| crystal | space group | method | result | observed |
|---|---|---|---|---|
| elemental rhodium (Rh) | - | r2SCAN | elastic constant C33 447 GPa; elastic constant C44 196 GPa; elastic constant C66 196 GPa | C44 = 184 GPa (fcc, 300 K) |
| Eu2W3O12 | C2/c | PBEsol | calculated band gap 0.0 eV | - |